1. Tl2CrNp2S6 (C2/m, monoclinic): r2SCAN+rVV10 absolute difference between majority- and minority-spin VBM energies 1.04 eV, opposite-spin CBM relative to the overall CBM 0.81 eV
2. Co(O2)F2 (P2/c, monoclinic): r2SCAN+U+rVV10 absolute difference between majority- and minority-spin VBM energies 0.00 eV, opposite-spin CBM relative to the overall CBM 0.01 eV